Relaxed structures from a DFT study of interstitial H near the interface of Si2N2O on Si(001)

They can include metastable forms and reference structures, such as a clean host or a free molecule. Learned potentials proposed many of the starting structures, and made any amorphous part.

A periodic cell (H9N50O25Si161, charge +1), relaxed in r2SCAN:
245
Lattice="11.5491 0 0 0 11.5491 0 -0.0578 0.2343 28.0609" pbc="T T T"
O 7.363 7.474 0.107
N 11.322 0.233 0.174
N 3.498 3.332 0.365
Si 9.488 3.913 0.716
Si 6.538 11.48 0.676
Si 1.378 0.33 0.897
Si 5.1 3.699 0.92
Si 5.9 7.626 0.872
Si 1.357 7.765 0.912
Si 9.697 0.098 0.987
Si 10.472 7.808 0.99
Si 2.071 4.022 1.143
Si 1.893 9.806 2.036
Si 5.813 1.809 2.1
Si 9.616 5.871 2.075
Si 5.962 9.642 2.099
Si 9.521 2.064 2.246
Si 5.585 5.706 2.186
Si 9.752 9.674 2.25
Si 1.666 2.085 2.411
Si 1.915 5.98 2.367
Si 7.641 5.813 3.443
Si 3.894 9.758 3.369
Si 3.803 1.916 3.475
Si 7.62 1.99 3.585
Si 11.465 5.775 3.594
Si 7.783 9.619 3.568
Si 0.088 9.748 3.612
Si 11.352 2.043 3.737
Si 3.822 5.929 3.684
Si 3.822 0.046 4.874
Si 3.825 3.879 4.856
Si 7.665 3.938 4.889
Si 7.676 7.704 4.906
Si 11.525 7.766 4.909
Si 3.858 7.899 4.903
Si 7.692 11.583 4.904
Si 11.504 0.076 5.005
Si 11.467 3.947 5.042
Si 5.749 0.064 6.244
Si 5.733 3.938 6.234
Si 1.919 0.074 6.284
Si 1.921 3.896 6.258
Si 9.534 3.937 6.328
Si 1.917 7.788 6.259
Si 5.758 7.806 6.285
Si 9.596 7.751 6.288
Si 9.571 11.597 6.326
Si 1.914 1.999 7.639
Si 5.751 2.014 7.595
Si 1.93 5.829 7.595
Si 5.718 5.844 7.614
Si 1.89 9.701 7.642
Si 5.751 9.727 7.648
Si 9.571 1.997 7.655
Si 9.577 5.842 7.677
Si 9.566 9.677 7.673
Si 3.838 2.029 8.98
Si 7.645 2.011 8.999
Si 11.52 2.006 8.982
Si 0.003 5.805 8.965
Si 3.811 5.822 8.996
Si 7.629 5.837 8.998
Si 3.82 9.718 9.005
Si 7.645 9.722 9.037
Si 11.521 9.692 9.005
Si 3.83 0.132 10.348
Si 11.519 0.097 10.344
Si -0.004 7.724 10.307
Si 3.815 7.757 10.315
Si 7.623 7.76 10.331
Si 7.642 0.12 10.387
Si -0.014 3.906 10.381
Si 3.806 3.913 10.4
Si 7.641 3.914 10.386
Si 9.59 7.713 11.6
Si 9.597 0.107 11.7
Si 1.903 0.174 11.698
Si 9.591 3.923 11.726
Si 5.709 7.721 11.692
Si 1.91 7.761 11.679
Si 5.715 0.129 11.761
Si 1.885 3.914 11.8
Si 5.722 3.891 11.773
Si 9.578 9.639 12.897
Si 1.902 9.755 12.926
Si 5.684 9.672 12.968
Si 9.603 2.008 13.117
Si 5.744 5.817 13.105
Si 1.917 5.882 13.111
Si 9.569 5.87 13.055
Si 1.879 2.004 13.235
Si 5.703 2.02 13.234
Si 7.649 9.534 14.199
Si 11.512 9.783 14.202
Si 3.763 9.678 14.323
Si 11.492 6.021 14.389
Si 7.711 1.963 14.512
Si 3.852 5.798 14.499
Si 7.672 5.777 14.464
Si 11.467 2.134 14.602
Si 3.775 2.017 14.696
Si 7.615 11.382 15.561
Si 7.603 7.745 15.732
Si 3.791 7.794 15.716
Si -0.015 8.026 15.689
Si 11.102 11.561 15.666
Si 7.815 3.896 15.908
Si -0.009 4.223 15.857
Si 3.886 11.451 15.853
Si 3.813 4.014 16.092
H 0.853 11.403 16.547
Si 9.556 8.223 16.913
Si 5.864 10.68 16.924
Si 1.884 7.848 17.087
Si 5.66 8.165 17.069
Si 5.899 3.672 17.241
Si 9.269 11.123 17.172
Si 9.73 4.423 17.33
Si 1.81 4.639 17.331
Si 2.147 11.056 17.386
O 9.28 1.007 18
N 1.7 6.301 18.038
N 1.987 9.434 18.013
N 9.086 9.596 18.049
N 6.091 2.197 18.277
H 10.088 3.348 18.278
O 5.322 7.267 18.438
O 1.52 3.486 18.485
Si 9.778 6.583 18.474
N 2 0.656 18.631
N 6.316 4.699 18.632
Si 6.165 0.503 18.749
N 8.267 7.157 19.095
Si 1.769 2.214 19.445
Si 5.513 5.981 19.44
Si 8.863 1.464 19.494
Si 6.66 3.272 19.516
Si 8.303 8.848 19.493
N 4.876 11.206 19.629
Si 1.124 6.549 19.7
N 11.029 7.04 19.653
Si 1.674 9.446 19.724
Si 3.357 0.355 19.8
N 7.513 0.48 19.883
H 7.92 6.675 19.92
O 6.822 9.385 19.936
N 3.407 2.062 19.999
N 8.261 3.022 19.969
N 4.122 5.142 20.02
O 0.087 9.642 20.002
O 10.15 1.168 20.431
N 2.117 7.904 20.363
N 2.524 10.628 20.638
Si 4.147 3.428 20.7
Si 10.855 8.4 20.729
N 1.349 5.3 20.788
O 6.29 6.479 20.838
Si 5.532 10.002 20.779
N 0.834 2.476 20.943
O 5.74 3.135 20.864
N 9.238 8.792 20.948
Si 3.004 5.476 21.263
N 4.738 8.584 21.448
Si 7.51 0.341 21.604
Si 10.865 2.059 21.592
Si 8.457 3.272 21.69
O 10.071 3.493 21.775
Si 1.354 3.893 21.804
Si 3.089 8.127 21.839
N 3.071 3.883 21.898
N 6.044 11.138 22.004
H 7.726 4.452 22.129
Si 5.921 7.446 22.125
O -0.01 8.213 22.192
Si 2.43 10.775 22.315
N 8.734 10.982 22.337
N 8.057 1.777 22.49
N 3.051 6.58 22.539
Si 8.696 9.299 22.493
O 3.626 0.199 22.694
N 7.175 8.486 22.75
O 1.08 11.416 22.867
N 2.616 9.26 23.02
Si 5.14 0.333 23.229
N 10.765 1.423 23.215
Si 9.151 0.718 23.418
N 5.174 2.044 23.391
N 0.809 4.252 23.44
H 6.055 2.537 23.459
N 5.385 6.383 23.472
H 6.793 8.826 23.634
Si 11.106 8.077 23.756
Si 0.819 1.088 23.906
O 7.947 6.065 23.864
N 10.537 6.499 23.93
N 9.74 9.127 23.923
N 2.205 2.126 23.967
Si 3.78 5.973 24.012
Si 3.877 2.609 24.317
Si 11.317 5.099 24.42
N 3.496 4.316 24.459
Si 6.531 5.961 24.62
Si 1.889 3.68 24.687
Si 2.199 9.362 24.675
Si 9.213 5.947 24.82
N 5.391 11.352 24.821
N 0.881 8.218 24.858
N 8.519 11.566 24.904
N 9.871 4.353 25.01
H 1.786 10.701 24.97
H 5.215 10.403 25.122
O 6.55 4.457 25.219
Si 9.205 10.035 25.289
N 3.214 6.792 25.419
O 0.566 0.718 25.465
O 6.437 7.102 25.785
O 3.456 9.303 25.769
N 0.681 5.523 25.865
Si 1.515 6.979 25.883
N 4.125 2.072 25.981
Si 5.409 0.965 26.082
N 6.854 1.947 26.146
O 8.073 9.19 26.108
O 8.924 6.688 26.238
N 9.787 1.74 26.32
N 1.627 3.231 26.347
O 10.412 10.493 26.288
Si 8.252 0.98 26.372
Si 9.755 3.436 26.442
Si 10.973 0.482 26.551
Si 6.868 3.616 26.599
Si 7.704 7.702 26.61
Si 3.552 7.943 26.67
Si 2.938 2.428 27.156
Si 0.792 4.417 27.262
N 8.362 3.884 27.36
N 1.987 7.663 27.401
O 5.442 11.642 27.464
O 5.773 4.236 27.573
H 10.017 8.189 27.638
N 10.779 3.989 27.692
O 4.72 8.017 27.744
O 2.407 1.006 27.796
N 8.138 0.284 28.005

A periodic cell (H9N50O25Si161, charge +1), relaxed in r2SCAN:
245
Lattice="11.5491 0 0 0 11.5491 0 -0.0578 0.2343 28.0609" pbc="T T T"
O 7.352 7.467 0.105
N 11.323 0.234 0.177
N 3.497 3.337 0.362
Si 9.488 3.919 0.719
Si 6.535 11.486 0.682
Si 1.379 0.335 0.899
Si 5.098 3.705 0.922
Si 5.887 7.632 0.865
Si 1.36 7.772 0.906
Si 9.699 0.103 0.995
Si 10.473 7.812 0.988
Si 2.072 4.029 1.143
Si 1.897 9.811 2.037
Si 5.814 1.817 2.104
Si 9.617 5.878 2.077
Si 5.961 9.645 2.098
Si 5.58 5.715 2.185
Si 9.524 2.071 2.25
Si 9.754 9.677 2.251
Si 1.669 2.092 2.413
Si 1.918 5.988 2.364
Si 7.64 5.822 3.442
Si 3.897 9.761 3.372
Si 3.807 1.924 3.479
Si 7.623 1.998 3.589
Si 11.469 5.783 3.594
Si 7.784 9.624 3.568
Si 0.091 9.752 3.612
Si 11.357 2.05 3.74
Si 3.822 5.936 3.687
Si 7.698 0.04 4.905
Si 3.829 0.051 4.875
Si 3.832 3.887 4.861
Si 7.67 3.947 4.893
Si 7.679 7.711 4.908
Si 11.531 7.773 4.911
Si 3.865 7.904 4.909
Si 11.509 0.081 5.004
Si 11.475 3.956 5.044
Si 5.755 0.07 6.247
Si 5.741 3.948 6.242
Si 1.926 0.076 6.281
Si 9.578 0.055 6.328
Si 1.929 3.902 6.261
Si 9.542 3.947 6.332
Si 1.922 7.794 6.262
Si 5.766 7.812 6.292
Si 9.601 7.76 6.288
Si 1.923 2 7.634
Si 5.759 2.019 7.598
Si 1.941 5.836 7.597
Si 5.733 5.853 7.627
Si 1.899 9.707 7.644
Si 9.583 2.005 7.658
Si 9.586 5.855 7.68
Si 5.761 9.734 7.655
Si 9.576 9.685 7.676
Si -0.012 2.006 8.982
Si 3.843 2.032 8.979
Si 7.656 2.017 8.999
Si 0.014 5.815 8.964
Si 3.821 5.835 9.002
Si 7.648 5.845 9.014
Si -0.017 9.699 9.008
Si 3.828 9.726 9.009
Si 7.657 9.731 9.044
Si 0.026 7.732 10.309
Si 3.83 7.77 10.325
Si 7.649 7.774 10.346
Si -0.015 0.1 10.352
Si 3.834 0.138 10.354
Si 7.659 0.131 10.393
Si -0.003 3.912 10.37
Si 3.804 3.918 10.394
Si 7.658 3.913 10.396
Si 9.63 7.721 11.606
Si 9.612 0.109 11.71
Si 1.913 0.181 11.714
Si 9.617 3.885 11.732
Si 5.728 7.738 11.698
Si 1.932 7.786 11.699
Si 5.727 0.145 11.758
Si 1.883 3.943 11.796
Si 5.719 3.893 11.759
Si 9.646 9.647 12.91
Si 9.603 5.846 13.02
Si 5.715 9.695 12.974
Si 1.938 9.77 12.967
Si 5.736 5.817 13.088
Si 1.938 5.906 13.128
Si 1.853 2.039 13.217
Si 5.686 2.034 13.23
Si 9.638 1.982 13.163
Si 7.698 9.502 14.168
Si 0.008 9.84 14.263
Si 7.692 5.7 14.388
Si 11.493 6.008 14.386
Si 3.821 9.736 14.356
Si 7.697 1.968 14.5
Si 3.876 5.845 14.531
Si 3.733 2.07 14.655
Si 11.499 2.075 14.676
Si 7.746 11.373 15.493
Si 7.58 7.642 15.636
Si -0.028 8.027 15.664
Si 3.806 7.86 15.752
Si 3.666 11.55 15.829
Si 7.822 3.883 15.906
Si 0.008 4.211 15.852
Si 11.479 11.518 15.918
Si 3.812 4.028 16.095
H 4.894 11.508 16.708
Si 9.474 8.21 16.832
Si 1.855 7.883 17.09
Si 5.728 8.065 17.081
Si 9.418 11.23 17.081
Si 5.904 3.614 17.228
Si 9.74 4.458 17.31
Si 1.805 4.652 17.337
Si 6.818 10.258 17.294
Si 1.808 11.124 17.26
N 8.695 9.671 17.92
O 9.288 1.037 18.01
N 1.689 6.318 18.032
N 1.909 9.467 17.977
N 6.127 2.106 18.238
H 10.061 3.428 18.32
O 5.34 7.158 18.415
O 1.503 3.508 18.494
Si 9.766 6.63 18.457
N 1.933 0.667 18.602
N 6.312 4.615 18.638
Si 6.244 0.423 18.754
N 8.245 7.153 19.102
Si 1.731 2.209 19.431
Si 5.516 5.902 19.444
Si 8.876 1.444 19.523
Si 6.652 3.184 19.507
Si 8.239 8.822 19.538
N 4.874 11.183 19.535
N 11.015 7.063 19.639
Si 3.335 0.343 19.686
Si 1.114 6.561 19.689
Si 1.661 9.468 19.683
N 7.537 0.464 19.935
H 7.909 6.642 19.915
N 3.379 2.04 19.966
N 8.255 2.994 19.983
N 4.115 5.096 20.013
O 6.775 9.355 19.983
O 0.069 9.67 19.998
N 2.092 7.922 20.342
O 10.157 1.144 20.458
N 2.543 10.634 20.6
Si 4.123 3.385 20.687
Si 10.852 8.419 20.722
O 5.714 3.058 20.841
N 1.341 5.311 20.78
O 6.273 6.453 20.835
Si 5.467 10.013 20.77
N 0.81 2.488 20.941
N 9.229 8.825 20.934
Si 3.001 5.455 21.251
N 4.713 8.576 21.439
Si 7.485 0.341 21.64
Si 10.855 2.059 21.61
Si 8.434 3.262 21.702
O 10.047 3.485 21.791
Si 1.335 3.899 21.795
Si 3.061 8.122 21.818
N 3.051 3.863 21.885
N 5.997 11.147 21.987
H 7.69 4.44 22.123
Si 5.902 7.438 22.111
O -0.035 8.215 22.187
Si 2.413 10.785 22.279
N 8.702 10.98 22.374
N 8.035 1.776 22.523
N 3.046 6.573 22.519
Si 8.68 9.301 22.503
O 3.597 0.189 22.729
N 7.17 8.463 22.742
O 1.062 11.434 22.828
N 2.577 9.262 22.983
Si 5.114 0.332 23.235
N 10.75 1.424 23.233
Si 9.137 0.723 23.443
N 5.156 2.043 23.388
N 0.798 4.258 23.436
H 6.041 2.528 23.463
N 5.375 6.381 23.466
H 6.825 8.733 23.665
Si 11.092 8.075 23.755
Si 0.812 1.081 23.904
O 7.938 6.056 23.862
N 10.525 6.498 23.928
N 9.726 9.124 23.927
N 2.192 2.125 23.97
Si 3.768 5.973 24.001
Si 3.864 2.609 24.317
N 3.484 4.317 24.45
Si 11.31 5.101 24.422
Si 6.52 5.958 24.615
Si 2.188 9.365 24.645
Si 1.877 3.68 24.682
Si 9.202 5.941 24.82
N 0.874 8.219 24.846
N 5.4 11.357 24.822
H 1.776 10.704 24.936
N 8.514 11.567 24.927
N 9.866 4.352 25.013
H 5.237 10.406 25.123
O 6.541 4.456 25.222
Si 9.199 10.035 25.299
N 3.206 6.796 25.408
O 0.563 0.706 25.463
O 3.447 9.307 25.737
O 6.43 7.106 25.774
N 0.673 5.53 25.865
Si 1.509 6.985 25.877
N 4.121 2.076 25.98
Si 5.409 0.97 26.084
O 8.065 9.186 26.113
N 6.853 1.952 26.154
O 8.914 6.684 26.237
N 9.788 1.741 26.329
N 1.622 3.237 26.345
O 10.41 10.487 26.295
Si 8.25 0.985 26.387
Si 9.755 3.437 26.447
Si 10.972 0.478 26.555
Si 6.866 3.621 26.603
Si 7.694 7.698 26.608
Si 3.547 7.955 26.652
Si 2.934 2.434 27.155
Si 0.79 4.424 27.263
N 8.361 3.886 27.364
N 1.985 7.676 27.391
O 5.441 11.647 27.467
O 5.773 4.246 27.577
H 10.014 8.186 27.637
N 10.779 3.995 27.695
O 4.715 8.036 27.728
O 2.405 1.012 27.795
N 8.137 0.29 28.017

A periodic cell (H9N50O25Si161, net moment 1 μB), relaxed in r2SCAN:
245
Lattice="11.5491 0 0 0 11.5491 0 -0.0578 0.2343 28.0609" pbc="T T T"
O 7.341 7.464 0.101
N 11.318 0.233 0.177
N 3.49 3.338 0.365
Si 9.482 3.918 0.721
Si 6.529 11.488 0.684
Si 1.375 0.335 0.897
Si 5.091 3.705 0.925
Si 5.877 7.63 0.861
Si 1.357 7.77 0.907
Si 9.693 0.101 0.993
Si 10.473 7.807 0.986
Si 2.065 4.03 1.143
Si 1.897 9.809 2.034
Si 5.813 1.816 2.106
Si 9.619 5.874 2.079
Si 5.959 9.641 2.096
Si 9.524 2.068 2.25
Si 5.579 5.713 2.186
Si 9.756 9.672 2.246
Si 1.669 2.09 2.412
Si 1.919 5.986 2.366
Si 7.643 5.817 3.441
Si 3.898 9.755 3.37
Si 3.807 1.919 3.48
Si 7.626 1.993 3.589
Si 11.472 5.777 3.596
Si 7.788 9.614 3.561
Si 0.093 9.746 3.609
Si 11.358 2.044 3.741
Si 3.824 5.931 3.69
Si 3.837 0.043 4.873
Si 3.841 3.881 4.863
Si 7.681 3.941 4.891
Si 7.688 7.705 4.906
Si -0.011 7.767 4.912
Si 3.872 7.899 4.91
Si 7.709 11.578 4.897
Si 11.517 0.073 5.003
Si 11.483 3.949 5.045
Si 5.771 0.054 6.237
Si 5.754 3.938 6.24
Si 1.936 0.066 6.279
Si 1.938 3.893 6.262
Si 9.552 3.939 6.333
Si 1.931 7.786 6.264
Si 5.777 7.803 6.291
Si 9.61 7.753 6.29
Si 9.587 11.594 6.326
Si 1.941 1.989 7.632
Si 5.787 2 7.583
Si 1.954 5.827 7.599
Si 5.75 5.843 7.625
Si 1.913 9.7 7.646
Si 9.6 1.993 7.656
Si 9.6 5.847 7.682
Si 5.779 9.724 7.653
Si 9.59 9.677 7.679
Si 0.006 1.993 8.98
Si 3.877 2.007 8.957
Si 7.675 2 8.999
Si 0.028 5.807 8.967
Si 3.84 5.821 8.999
Si 7.664 5.835 9.018
Si -0.002 9.691 9.012
Si 3.847 9.715 9.006
Si 7.673 9.72 9.048
Si 3.862 0.127 10.349
Si 0.042 7.724 10.314
Si 3.852 7.759 10.32
Si 0.005 0.091 10.357
Si 7.682 0.118 10.401
Si 0.02 3.898 10.366
Si 3.853 3.886 10.365
Si 7.681 3.896 10.393
Si 7.668 7.763 10.352
Si 9.648 7.713 11.616
Si 1.943 0.168 11.708
Si 1.94 3.893 11.747
Si 9.638 3.864 11.729
Si 5.745 7.733 11.701
Si 1.956 7.772 11.695
Si 9.636 11.643 11.724
Si 5.748 0.135 11.764
Si 5.748 3.882 11.763
Si 9.666 9.635 12.93
Si 9.634 5.824 13.012
Si 5.739 9.687 12.984
Si 1.963 9.763 12.966
Si 2.027 5.841 13.057
Si 5.781 5.813 13.091
Si 1.868 2.022 13.213
Si 5.71 2.025 13.239
Si 9.651 1.969 13.176
Si 7.715 9.515 14.191
Si 0.051 5.883 14.279
Si 0.041 9.793 14.273
Si 7.73 5.729 14.404
Si 3.843 9.729 14.365
Si 7.712 1.955 14.525
Si 3.916 5.844 14.525
Si 11.515 2.022 14.688
Si 3.744 2.063 14.652
Si 0.171 7.857 15.505
Si 7.76 11.371 15.531
Si 7.708 7.675 15.672
Si 0.016 4.174 15.84
Si 3.895 7.856 15.77
Si 3.657 11.549 15.833
Si 7.832 3.896 15.904
Si 11.437 11.464 15.947
Si 3.819 4.031 16.087
Si 9.767 8.19 16.639
H 4.862 11.536 16.73
Si 1.927 7.86 17.075
Si 5.82 8.087 17.098
Si 5.906 3.64 17.229
Si 9.396 11.155 17.157
Si 9.742 4.513 17.292
Si 1.802 4.648 17.327
Si 1.785 11.113 17.25
Si 6.837 10.3 17.372
O 9.293 1.057 18.008
N 1.697 6.309 18.032
N 1.893 9.449 17.968
N 8.5 9.915 18.125
N 6.09 2.142 18.247
H 10.054 3.491 18.317
Si 9.782 6.732 18.387
O 5.35 7.176 18.415
O 1.493 3.51 18.491
N 1.912 0.663 18.598
N 6.31 4.641 18.643
Si 6.189 0.458 18.763
N 8.251 7.244 19.023
Si 1.709 2.209 19.422
Si 5.513 5.925 19.446
Si 8.851 1.451 19.508
Si 6.639 3.205 19.512
Si 8.208 8.899 19.534
N 11.003 7.071 19.633
N 4.838 11.201 19.568
Si 3.3 0.345 19.693
Si 1.096 6.565 19.678
Si 1.635 9.461 19.674
H 7.935 6.687 19.813
N 7.481 0.516 19.948
N 3.352 2.046 19.968
N 8.244 3.013 19.982
N 4.108 5.115 20.018
O 0.047 9.671 20.003
O 6.731 9.34 20.059
N 2.077 7.921 20.343
O 10.118 1.148 20.473
N 2.506 10.634 20.603
Si 4.104 3.394 20.679
Si 10.822 8.419 20.719
O 5.694 3.075 20.846
N 1.323 5.316 20.775
O 6.273 6.477 20.835
Si 5.434 10.026 20.791
N 0.786 2.491 20.937
N 9.203 8.819 20.945
Si 2.983 5.464 21.247
N 4.68 8.586 21.466
Si 7.455 0.359 21.642
Si 10.831 2.064 21.608
Si 8.418 3.272 21.697
O 10.032 3.494 21.801
Si 1.316 3.904 21.783
Si 3.033 8.123 21.823
N 3.032 3.87 21.882
N 5.975 11.155 22.007
H 7.675 4.449 22.122
Si 5.889 7.456 22.109
O 11.495 8.213 22.185
Si 2.383 10.782 22.279
N 8.673 10.991 22.375
N 8.014 1.792 22.533
N 3.018 6.573 22.525
Si 8.655 9.308 22.5
O 3.57 11.727 22.747
N 7.152 8.467 22.77
O 1.038 11.437 22.835
N 2.538 9.262 22.988
Si 5.088 0.332 23.244
N 10.731 1.432 23.237
Si 9.115 0.731 23.438
N 5.136 2.042 23.394
H 6.023 2.528 23.433
N 0.784 4.261 23.434
N 5.358 6.382 23.463
Si 11.073 8.079 23.75
H 6.816 8.721 23.7
Si 0.792 1.089 23.902
O 7.923 6.053 23.863
N 10.509 6.5 23.931
N 9.71 9.131 23.927
N 2.178 2.127 23.974
Si 3.752 5.976 23.995
Si 3.85 2.615 24.317
Si 11.296 5.104 24.419
N 3.47 4.321 24.451
Si 6.503 5.961 24.609
Si 2.162 9.369 24.647
Si 1.864 3.684 24.676
Si 9.188 5.941 24.819
N 5.38 11.362 24.834
N 0.851 8.22 24.852
N 8.501 11.572 24.93
N 9.853 4.353 25.016
H 1.747 10.704 24.951
H 5.217 10.41 25.135
O 6.527 4.463 25.228
Si 9.187 10.04 25.297
N 3.19 6.796 25.407
O 0.549 0.717 25.465
O 3.427 9.309 25.738
O 6.417 7.112 25.769
N 0.656 5.533 25.867
Si 1.493 6.987 25.875
N 4.112 2.084 25.982
Si 5.396 0.977 26.088
O 8.056 9.192 26.119
N 6.842 1.957 26.162
O 8.9 6.685 26.236
N 9.776 1.744 26.339
N 1.614 3.244 26.345
O 10.398 10.492 26.297
Si 8.239 0.987 26.388
Si 9.744 3.44 26.449
Si 10.96 0.481 26.555
Si 6.857 3.626 26.605
Si 7.682 7.701 26.603
Si 3.533 7.954 26.648
Si 2.925 2.439 27.154
Si 0.781 4.428 27.261
N 8.352 3.891 27.368
N 1.974 7.673 27.392
O 5.43 11.656 27.474
O 5.766 4.251 27.582
H 10.015 8.176 27.633
N 10.771 3.994 27.696
O 4.702 8.033 27.727
O 2.397 1.014 27.792
N 8.129 0.289 28.019

A periodic cell (H9N50O25Si161, net moment 1 μB), relaxed in r2SCAN:
245
Lattice="11.5491 0 0 0 11.5491 0 -0.0578 0.2343 28.0609" pbc="T T T"
O 7.364 7.476 0.108
N 11.324 0.234 0.172
N 3.501 3.334 0.362
Si 9.491 3.914 0.718
Si 6.54 11.483 0.677
Si 1.379 0.333 0.897
Si 5.102 3.7 0.921
Si 5.9 7.628 0.873
Si 1.36 7.767 0.912
Si 9.699 0.1 0.986
Si 10.475 7.811 0.991
Si 2.074 4.025 1.141
Si 1.895 9.81 2.036
Si 5.815 1.811 2.103
Si 9.619 5.873 2.076
Si 5.963 9.645 2.099
Si 9.523 2.066 2.247
Si 5.586 5.709 2.187
Si 9.755 9.678 2.25
Si 1.667 2.088 2.41
Si 1.917 5.982 2.366
Si 7.643 5.818 3.444
Si 3.894 9.764 3.369
Si 3.803 1.92 3.477
Si 7.622 1.995 3.588
Si 11.468 5.78 3.596
Si 7.785 9.624 3.568
Si 0.09 9.753 3.613
Si 11.355 2.047 3.739
Si 3.823 5.934 3.686
Si 3.823 0.051 4.877
Si 3.826 3.884 4.857
Si 7.667 3.942 4.892
Si 7.678 7.71 4.906
Si 11.527 7.772 4.911
Si 3.859 7.906 4.903
Si 7.694 11.588 4.907
Si 11.506 0.081 5.008
Si 11.469 3.952 5.045
Si 5.75 0.07 6.247
Si 5.733 3.942 6.234
Si 1.921 0.08 6.289
Si 9.573 0.054 6.331
Si 1.923 3.902 6.261
Si 9.535 3.942 6.332
Si 1.919 7.795 6.262
Si 5.759 7.816 6.283
Si 9.598 7.757 6.29
Si 1.917 2.006 7.644
Si 5.753 2.019 7.599
Si 1.932 5.837 7.596
Si 5.717 5.853 7.606
Si 1.892 9.707 7.648
Si 9.574 2.003 7.661
Si 9.578 5.849 7.68
Si 5.753 9.734 7.652
Si 9.568 9.683 7.679
Si 3.841 2.036 8.986
Si 7.646 2.017 9.004
Si 11.524 2.012 8.988
Si 0.006 5.812 8.967
Si 3.816 5.833 8.994
Si 7.623 5.843 8.991
Si 3.822 9.727 9.012
Si 7.646 9.73 9.043
Si 11.522 9.7 9.012
Si -0.007 7.729 10.31
Si 3.815 7.765 10.319
Si 7.615 7.762 10.328
Si 3.833 0.139 10.358
Si 7.65 0.129 10.397
Si 11.521 0.105 10.353
Si -0.013 3.916 10.382
Si 3.812 3.926 10.398
Si 7.641 3.927 10.382
Si 9.58 7.714 11.594
Si 9.603 0.114 11.714
Si 1.907 0.183 11.709
Si 9.588 3.924 11.721
Si 5.707 7.731 11.699
Si 1.908 7.774 11.682
Si 5.721 0.136 11.771
Si 1.892 3.923 11.794
Si 5.726 3.893 11.774
Si 9.585 9.635 12.891
Si 1.901 9.76 12.94
Si 9.571 5.872 13.049
Si 5.687 9.68 12.984
Si 9.627 2.015 13.13
Si 5.747 5.821 13.106
Si 1.916 5.89 13.108
Si 1.895 2.025 13.236
Si 5.719 2.027 13.246
Si 7.659 9.539 14.203
Si 11.501 9.803 14.197
Si 3.762 9.696 14.335
Si 11.491 6.037 14.389
Si 7.734 1.946 14.518
Si 3.851 5.803 14.497
Si 7.676 5.781 14.466
Si 11.489 2.144 14.601
Si 3.787 2.007 14.699
Si 10.919 11.601 15.542
Si 7.626 11.374 15.575
Si 3.79 7.8 15.714
Si 7.601 7.75 15.736
Si -0.01 8.046 15.683
Si 0.001 4.233 15.844
Si 7.822 3.891 15.9
Si 3.854 11.457 15.882
Si 3.815 4.012 16.086
H 0.787 11.278 16.529
Si 9.561 8.225 16.915
Si 5.847 10.676 16.897
Si 1.885 7.856 17.09
Si 5.655 8.174 17.07
Si 5.904 3.669 17.232
Si 9.272 11.118 17.172
Si 9.74 4.421 17.32
Si 1.81 4.639 17.328
Si 2.053 11.055 17.348
O 9.288 1.008 18.004
N 1.704 6.3 18.039
N 2.001 9.419 18.024
N 9.089 9.585 18.063
N 6.092 2.191 18.271
H 10.092 3.344 18.27
O 5.32 7.261 18.439
O 1.517 3.487 18.485
Si 9.781 6.579 18.468
N 1.982 0.646 18.636
N 6.315 4.691 18.632
Si 6.165 0.49 18.729
N 8.271 7.142 19.104
Si 1.761 2.202 19.431
Si 5.513 5.976 19.434
Si 8.861 1.458 19.49
Si 6.655 3.262 19.512
Si 8.304 8.836 19.491
N 4.877 11.205 19.623
Si 1.127 6.546 19.695
N 11.033 7.037 19.654
Si 1.687 9.438 19.719
Si 3.349 0.347 19.769
N 7.51 0.475 19.879
H 7.936 6.656 19.931
O 6.824 9.375 19.947
N 3.401 2.056 19.992
N 8.256 3.017 19.971
N 4.121 5.137 20.019
O 0.101 9.641 20.019
O 10.14 1.164 20.442
N 2.12 7.894 20.371
N 2.54 10.619 20.638
Si 4.141 3.42 20.689
Si 10.86 8.398 20.726
N 1.349 5.298 20.79
O 6.285 6.472 20.841
Si 5.526 10.001 20.768
N 0.829 2.475 20.942
O 5.734 3.126 20.86
N 9.242 8.785 20.95
Si 3.006 5.471 21.261
N 4.737 8.582 21.453
Si 7.505 0.334 21.596
Si 10.862 2.059 21.591
Si 8.45 3.266 21.687
O 10.064 3.49 21.783
Si 1.354 3.89 21.796
Si 3.088 8.121 21.838
N 3.071 3.877 21.896
N 6.04 11.132 22.003
H 7.719 4.443 22.132
Si 5.921 7.445 22.12
O -0.01 8.204 22.195
Si 2.433 10.77 22.31
N 8.728 10.976 22.34
N 8.05 1.77 22.491
N 3.053 6.573 22.542
Si 8.696 9.292 22.489
O 3.623 11.735 22.728
N 7.179 8.476 22.755
O 1.081 11.411 22.863
N 2.611 9.254 23.018
Si 5.144 0.323 23.23
N 10.762 1.419 23.216
Si 9.147 0.715 23.413
N 5.177 2.035 23.394
H 6.056 2.534 23.439
N 0.81 4.251 23.441
N 5.387 6.382 23.475
H 6.795 8.819 23.637
Si 11.107 8.075 23.755
Si 0.818 1.082 23.9
O 7.95 6.061 23.869
N 10.539 6.497 23.934
N 9.742 9.124 23.924
N 2.205 2.12 23.967
Si 3.781 5.968 24.01
Si 3.878 2.603 24.311
Si 11.32 5.097 24.422
N 3.499 4.31 24.459
Si 6.532 5.96 24.62
Si 1.892 3.674 24.681
Si 2.199 9.359 24.67
Si 9.216 5.944 24.824
N 5.406 11.348 24.825
N 0.881 8.216 24.861
N 8.522 11.565 24.906
N 9.874 4.351 25.014
H 1.786 10.697 24.973
H 5.219 10.4 25.129
O 6.551 4.456 25.222
Si 9.207 10.034 25.287
N 3.215 6.785 25.422
O 0.566 0.716 25.462
O 6.44 7.099 25.788
O 3.458 9.299 25.764
N 0.676 5.526 25.871
Si 1.516 6.979 25.884
N 4.126 2.069 25.978
Si 5.413 0.964 26.08
N 6.857 1.947 26.149
O 8.075 9.189 26.11
O 8.927 6.687 26.242
N 9.789 1.739 26.323
N 1.628 3.233 26.344
O 10.413 10.491 26.289
Si 8.254 0.978 26.37
Si 9.758 3.434 26.445
Si 10.974 0.48 26.549
Si 6.871 3.616 26.6
Si 7.706 7.701 26.61
Si 3.554 7.94 26.667
Si 2.94 2.429 27.153
Si 0.794 4.418 27.261
N 8.365 3.884 27.363
N 1.99 7.664 27.402
O 5.443 11.646 27.467
O 5.777 4.236 27.575
H 10.019 8.192 27.639
N 10.783 3.986 27.695
O 4.721 8.02 27.743
O 2.408 1.008 27.795
N 8.14 0.284 28.005
